Task: estimate the PBE0-D3(BJ)/SMD//B3LYP-D4 result for W–O bond cleavage in WO$_{2}$(OH)-OWO$_{2}$OH (a cluster model of WO$_{3}$) by H$_{3}$PO$_{4}$ in aqueous solution (no further explicit waters, etchant at 1 mol/L, an alternative to the lowest path found, a path on which the metal first binds the new group) (remark: this method missed its lab check; the metal has fewer neighbors than in many solids, so may react far more easily than its film; the metal may hold too few waters; ωB97M-V's barriers on metals are below measured ones; forms with a further bridge, which can be much lower, were left out).
Answer: effective activation Gibbs energy at 25 °C (maximum rise above the lowest preceding minimum, reactants included) 33.1 kJ/mol

Q: What does r2SCAN meta-GGA give for Ca/Mo co-substituted HfO$_{2}$ (monoclinic, P21/c) with cation fractions of 3.12% and 3.12%, respectively (unstressed, disorder represented by a single Hf$_{30}$CaMoO$_{64}$ quasirandom cell) (remark: not checked against measurements)?
A: The calculated VBM–CBM gap (counting any defect levels) is 1.89 eV.

Task: estimate the HSE06-D3(BJ)//r2SCAN+rVV10 result for the etch step ClF3(g) → ClF2 (near the surface, with no covalent bond to it) + F (on 1 Se), where the ClF2 is held as an anion (ClF3 breaking its Cl-F bond) on monolayer WSe2 (1.51 nm² surface cell) (remark: not checked against measurements).
Answer: energy of adsorption before reaction (negative = favourable) -0.36 eV and E$_{rxn}$ (product minus isolated reactants) -0.59 eV

Q: What does DFT-LDA give for TiO$_{2}$:La,P (α-PbO$_{2}$ type, 1 La_Ti + 1 P_Ti per 16 f.u.) (relaxed to zero stress, lowest-energy configuration sampled) (remark: the same calculation in r2SCAN+rVV10 missed its lab check; the rutile cell is partly reconstructed; the rutile cell can't hold a distortion that may lower it; the α-PbO2-type cell is partly reconstructed; these methods wrongly put other TiO2 phases below rutile; the α-PbO2-type cell's phonons weren't tested)?
A: The relative energy (rutile = 0) is -68.9 meV per formula unit.

Task: estimate the ωB97M-V/SMD//B3LYP-D4 result for the sixth transition state in the aqueous cleavage of the Si-N bond of Si(NH2)2(OH)-NH2 (a cluster model of silicon nitride) by HF with H3PO4 (3 further explicit waters, etchant at 1 mol/L, its parts already together, associative path; at this point: Si-N breaks).
Answer: Wiberg bond order between the central Si and the leaving N 0.08, IAO net charge q(Si) of the central atom 1.90 e and partial charge on the leaving nitrogen from intrinsic atomic orbital analysis -0.85 e

Q: What does GGA-PBEsol give for the band of the in-plane vibration of H bonded to three Mo (mixed with the up-and-down vibration of H bonded to three Mo; the higher in wavenumber of 2 such; one mode per cell) at the reacting site after the step NMe2* → MeN=CH2* + H* (earlier: NMe2 is adsorbed alone) on bare molybdenum (110) substrate (cell area 1.1 nm²) (remark: such values missed their lab check in r2SCAN+rVV10; the product may have lower forms)?
A: The harmonic vibrational wavenumber ν̃ is 833 cm-1.

Task: estimate the r2SCAN molecular dynamics result for the recoil ejection of CuN from the surface of (111) surface of copper, initially bare, with 6.1 nitrogen atoms added per square nanometer (kick along the outward normal to the group CuN as a whole with ligands that it shared with its neighbours, which has 5 Cu-Cu, 1 Cu-N and 3 N-Cu bonds to the surface and whose Cu is outermost, 0.66 nm² cell at 0 K, one trajectory after a recoil of 8.445 eV, the departing fragment being the kicked atoms with any ligands that hung on them, less any that have broken away).
Answer: fragment magnetic moment from atomic-sphere integration, t = 12.96 fs 0.00 Bohr magnetons, fragment magnetic moment from atomic-sphere integration, t = 25.81 fs 0.00 Bohr magnetons, fragment magnetic moment from atomic-sphere integration, t = 40.36 fs 0.46 Bohr magnetons, fragment magnetic moment from atomic-sphere integration, t = 65.44 fs 0.00 Bohr magnetons, fragment magnetic moment from atomic-sphere integration, t = 96.31 fs 0.12 Bohr magnetons and fragment magnetic moment from atomic-sphere integration, t = 135.61 fs 0.08 Bohr magnetons

Task: estimate the r2SCAN on HSE06 geometries result for a substitutional Ir impurity at the Al site in α-Al$_{2}$O$_{3}$ (charge -1, spin 1/2, about C1 symmetry, nucleus: O with 3 Al at 1.77 to 1.89 Å and 1 Ir at 2.20 Å, 2.2 Å from the atom with the most spin).
Answer: ¹⁷O quadrupole coupling constant 2.11 MHz and Voronoi spin population of the atom 0.108 electrons

Task: estimate the r2SCAN+rVV10 result for the band of the rock of NH2 bonded to two Hf (2 modes per cell) at the reacting site before the step N-H* + MoO2Cl2 → N-MoO2Cl* + HCl on aminated monoclinic HfO$_{2}$(001) with 3.8 bridging NH$_{2}$ and 3.8 bridging OH per nm² (cell area 1.1 nm²) (remark: not checked against measurements).
Answer: I$_{IR}$ per cell (E ⊥ surface) 1.9 km/mol

Q: What does LDA on r2SCAN+rVV10 geometries give for a free-standing (100) film of 6 cation layers cut from polar orthorhombic (Pca21) ZrO2 (polar axis c, 1×2 cell, bare, doped with 1 Be for Zr and 1 O vacancy per 51 Å² cell, dopants in the second cation layer) (remark: not checked against measurements)?
A: The incorporation energy per Be dopant from wurtzite BeO, with monoclinic ZrO$_{2}$ as by-product is 1.374 eV per Be and the change in vacuum-level discontinuity on dopant incorporation (surface near the dopants minus remote surface) is 0.22 eV.

Q: What does RPBE give for Re at the Σ9 symmetric tilt boundary with GB plane (114) and tilt axis [1$\bar{1}$0] in bcc W (one impurity atom per 0.85 nm²) (remark: only its sign in r2SCAN was checked against measurements)?
A: The Rice-Wang change in work of separation per solute atom, solute at its most stable site on either fracture surface (negative if embrittling) is 0.29 eV.

Task: estimate the HSE06 hybrid DFT result for an In-on-As antisite defect in CuAu-I ordered GaInAs$_{2}$ (ordered phase of the alloy, minimum-energy defect configuration at each q) (remark: the spin is unsure; a charge isn't stable at this strain; not checked against measurements).
Answer: strain-induced shift in formation energy under -2% in-plane biaxial strain on (001), q = +2, E$_{F}$ = E$_{VBM}$ 345 meV and strain-induced shift in formation energy for the lowest-energy defect orientation, uniaxial stress along tetragonal [100], -1% strain, q = +2, E$_{F}$ = E$_{VBM}$ 87 meV

Task: estimate the CCSD(T)//ωB97X-D3(BJ) result for gaseous LaCl2(OiPr) (name: dichloro(isopropoxo)lanthanum) (remark: not checked against measurements).
Answer: VIE 10.12 eV, adiabatic ionization energy 9.28 eV, vertical electron affinity EA_v 0.99 eV, electron affinity (adiabatic) 1.07 eV and vertical electron detachment energy of the anion 1.21 eV

Q: What does r2SCAN meta-GGA give for an O atom (bonded to 2 Ga and 1 Zn; 3.58 Å from the defect) at an O vacancy (charge +2; the missing O was bonded to 2 Ga and 1 Zn; nearest metals Ga at 1.8 Å, Zn at 2.3 Å, Ga at 2.4 Å, Ga at 3.1 Å and Ga at 3.1 Å) in amorphous Ga-Zn oxide (Ga:Zn = 2:1) (remark: not checked against measurements; a learned potential made the glass; without the cell's charged background, about 0.2 eV higher per unit of positive charge; with the core hole its sign may differ)?
A: The initial-state oxygen 1s core-electron binding energy minus its mean value in the film without defects is 0.20 eV and the defect-induced initial-state shift in the O 1s binding energy of the same atom is -0.07 eV.

Q: What does r2SCAN meta-GGA give for a Ga atom (with a share of the trapped electrons; neighbours O at 1.88, 1.89, 2.12 and 2.14 Å; nearest metal In at 2.71 Å; 1.95 Å from the defect) at an O vacancy (charge 0; the missing O was bonded to 2 In and 2 Ga; nearest metals In at 1.9 Å, Ga at 1.9 Å, Ga at 2.4 Å, In at 2.4 Å and In at 3.6 Å) in amorphous mixed oxide of indium, gallium and zinc in the atomic proportions 2:3:1 (remark: such values missed their lab check; a learned potential made the glass)?
A: The ⁷¹Ga NMR quadrupolar coupling parameter C_Q is -18.9 MHz and the EFG tensor asymmetry is 0.69.

Task: estimate the r2SCAN+rVV10 result for the band of the antisymmetric deformation of CH3 bonded to Si (6 modes per cell) at the reacting site after the step SiMe3Cl → SiMe3* + Cl* on bare TiN(100) (1.2 nm² cell) (remark: such values missed their lab check in r2SCAN+rVV10; the product may have lower forms).
Answer: mean harmonic wavenumber weighted by IR intensity 1438 cm-1 and harmonic frequency with H replaced by D 1039 cm-1

Task: estimate the rev-vdW-DF2 result for the O-transfer step from adsorbed CF$_{2}$O to the Ir(100) surface, CF$_{2}$O* → CF$_{2}$* + O* (remark: not checked against measurements).
Answer: ΔE$_{r}$ (each adsorbed species calculated separately) -0.25 eV

Task: estimate the r2SCAN meta-GGA result for an O atom (bonded to 3 In and 1 Zn; 2.64 Å from the defect) at an O vacancy holding one H (charge +1; as H on metal; the missing O was bonded to 4 In; nearest metals In at 1.9 Å, In at 2.1 Å, In at 2.4 Å, In at 2.6 Å and In at 3.3 Å) in a-InZnO (In:Zn = 2:1) (remark: not checked against measurements; a learned potential made the glass; without the cell's charged background, about 0.2 eV higher per unit of positive charge; with the core hole its sign may differ).
Answer: initial-state oxygen 1s core-electron binding energy minus its mean value in the film without defects -0.52 eV and defect-induced initial-state shift in the O 1s binding energy of the same atom 0.09 eV

Task: estimate the GGA-PBEsol result for a lone Ag adatom on stepped Zr(0001) at the B step (triangular microfacet) (remark: the same calculation in r2SCAN+rVV10 missed its lab check on barriers).
Answer: upper-terrace surface diffusion activation energy, hop mechanism 0.040 eV, diffusion barrier for hopping along the lower step edge 0.260 eV, barrier for adatom descent by rolling over the step edge, from the upper-edge site 0.669 eV, Ehrlich-Schwoebel (ES) barrier, hopping mechanism, as descent saddle minus terrace saddle 0.707 eV, push-out barrier for step descent, from the upper edge 0.368 eV and Ehrlich–Schwoebel barrier for exchange (step-descent saddle energy minus terrace saddle energy) 0.406 eV

Q: What does rev-vdW-DF2 give for SiH$_{2}$I$_{2}$* on acac-precovered CoSi(100) (mixed Co–Si termination, 2.6 acac ligands/nm²) (1.56 nm² cell, acac: acetylacetonate) (remark: this method missed its lab check on clean surfaces; it may split as it lands)?
A: The binding energy to the surface (negative if bound) is -1.10 eV.

Task: estimate the r2SCAN meta-GGA result for an O atom (bonded to 2 In and 1 Ga; 3.65 Å from the defect) at interstitial H (charge +1; as a hydroxyl; nearest metals Ga at 2.4 Å, Ga at 2.5 Å, Ga at 2.5 Å, Ga at 2.6 Å and In at 3.2 Å) in a-InGaO (In:Ga = 1:1) (remark: such values missed their lab check; a learned potential made the glass).
Answer: oxygen-17 quadrupolar coupling C_Q 5.35 MHz and EFG tensor asymmetry 0.71

Task: estimate the r2SCAN+rVV10 result for planar-constrained hexagonal h-AlN with 8.33% of the cations replaced by Li and 16.7% by Hf (unstressed, disorder represented by a single Al$_{36}$Hf$_{8}$Li$_{4}$N$_{48}$ quasirandom cell) (remark: the same calculation in HSE06 missed its lab check).
Answer: calculated VBM–CBM gap (counting any defect levels) 1.89 eV

Task: estimate the rev-vdW-DF2 result for NH$_{3}$* → NH$_{2}$* + H*, Ru(0001), 3.1 Me-amd nm⁻² precoverage (1.59 nm² cell, Me-amd: N,N'-dimethylacetamidinate) (remark: this method missed its lab check on clean surfaces' barriers; the clean surface's cell may differ in width).
Answer: E$_{TS}$(covered) − E$_{TS}$(clean), both relative to the gas phase 0.62 eV

Task: estimate the ωB97M-V/C-PCM//B3LYP-D4 result for Y–O bond cleavage in YCl$_{2}$(H$_{2}$O)-OY(OH)$_{2}$(H$_{2}$O) (a cluster model of Y$_{2}$O$_{3}$) by HF in aqueous solution (3 additional explicit water molecules, 1 M etchant, pathway in which the metal first binds the incoming group) (remark: this method missed its lab check; the change with temperature is unreliable; another path, with a much lower barrier, may be taken instead; the metal has fewer neighbors than in many solids, so may react far more easily than its film; the metal may hold too few waters; ωB97M-V's barriers on metals are below measured ones; forms with a further bridge, which can be much lower, were left out).
Answer: log10 of the reaction rate per bond in 1/s from the Eyring equation at 80 °C with 1 M etchant 3.7